Computed values

Crystal	Symmetry	Case	Method	Remark	Result
La₃Co₂Ni₄	C2/m	-	PET-OMat-S (machine-learned potential)	-	softest optical mode frequency at q = 0 (negative if unstable) 66.82 cm^-1
Sb₁₂Se₂Te₂₁	P1	closely spaced dopants	DFT (LDA)	doubtful: it includes the strain energy of another functional's geometry	E_int of the pair (< 0 for attraction) -0.468 eV